First-principles data

Within rev-vdW-DF2, HCOOH* dissociation to CHOH* + O* on Cl/Mo(110) with 5.3 Cl atoms/nm² (1.12 nm² cell) (remark: the barrier may be too high, as the path starts above the reactants' lowest state; the layer rearranges into a higher form than its reference, and a lower one may exist) is found to have a O-C distance in the transition state (breaking bond) of 1.69 Å, a magnitude of the transition state's imaginary frequency (rigid slab) of 164 cm-1, a net Bader charge on the adsorbate in the transition state of -0.93 e and a zero-point correction to the forward barrier of -0.03 eV.

The I1-type BSF on (0001) in CdS [P63mc, hexagonal] (repeated every 51 Å) was studied in TASK on r2SCAN geometries (remark: not checked against measurements), where its computed band gap narrowing equals 0.013 eV, its valence band edge relative to the perfect crystal's equals 0.003 eV and its conduction band edge relative to the perfect crystal's equals -0.010 eV.

H/t-MoSi2(112) adlayer system with atomic H on the Si termination (1.24 nm² cell) was studied in rev-vdW-DF2 (remark: not checked against measurements; the surface itself rearranges), where its mean formation energy per adsorbate (14.5 per nm², against H2(g)) equals -0.18 eV, its mean formation energy per adsorbate (16.9 per nm², against H2(g)) equals -0.13 eV and its mean formation energy per adsorbate (19.4 per nm², against H2(g)) equals -0.09 eV.

gaseous InMe(NH2)2⁺ (doublet, cation of: diamido(methyl)indium) was studied in ωB97X-D3(BJ) (remark: a structure keeps a stray imaginary mode), where its Hirshfeld charge on the In atom equals 0.82 e, its Hirshfeld charge on the methyl ligand equals -0.01 e, its least positive Hirshfeld charge on one amido ligand equals -0.11 e, its most positive Hirshfeld charge on one amido ligand equals 0.30 e, its Hirshfeld spin population on the In atom equals 0.02 and its Hirshfeld spin population on the methyl ligand equals 0.00.

the gas-phase ion-pair formation e⁻ + AsH(vinyl) → AsH⁻ + C2H3⁺ + e⁻ was studied in CCSD(T)//ωB97X-D3(BJ) (remark: not checked against measurements), where its thermochemical threshold energy at 0 K equals 10.54 eV.

Within LDA on r2SCAN+rVV10 geometries, a freestanding (001)-oriented HfO2 thin film 6 cation layers thick, cut from the ferroelectric orthorhombic Pca2_1 phase (polar axis c, 1×2 cell, with 2 × (OH⁻ added on the positive face and H⁺ added on the negative face), doped with 1 Ce for Hf per 52 Å² cell, dopants in the outermost cation layer at the polarization's positive face) (remark: the same calculation in r2SCAN+rVV10 missed its lab check; includes a lasting rearrangement of the host with the dopants in the middle) is found to have a segregation energy from the film's middle (negative if favorable) of -0.678 eV per Ce.

perovskite SrTiO3 with 1 La for Sr and 1 Li for Sr in 4 formula units (lowest arrangement found, stress-free, space group Cm, pseudocubic axes a ≤ b ≤ c) was studied in PBEsol on r2SCAN+rVV10 geometries (remark: not checked against measurements), where its mean Born effective charge of Sr along a equals 2.45 e, its mean Born effective charge of Sr along b equals 2.55 e, its mean Born effective charge of Sr along c equals 2.58 e, its mean Born effective charge of Li along a equals 1.27 e, its mean Born effective charge of Li along b equals 1.19 e and its mean Born effective charge of Li along c equals 1.21 e.

Within harmonic transition-state theory on rev-vdW-DF2, the reaction CH2C(C)C(CHC)CHCHCC* → CCHCCHCHCC* + CH2CC* on Ru(10-11) (remark: this method missed its lab check on barriers) is found to have a log10 of the forward rate constant in s⁻¹ (200 °C) of 4.9, a log10 of the forward rate constant in s⁻¹ (300 °C) of 6.2, a log10 of the forward rate constant in s⁻¹ (400 °C) of 7.1 and a log10 of the backward rate constant in s⁻¹ (300 °C, per site at unit coverages) of 1.4.